Calculated properties

At the r2SCAN+rVV10 level, Cs4AuICl2 (space group I4/mmm) shows a Cs–Au nearest-neighbor distance of 3.46 Å, a Cs–Cl nearest-neighbor distance of 3.59 Å and a Cs–I nearest-neighbor distance of 3.61 Å.
At the r2SCAN+rVV10 level, AgCuGe2Te4 (space group Fmm2) shows a ΔHf of 0.00 eV/atom.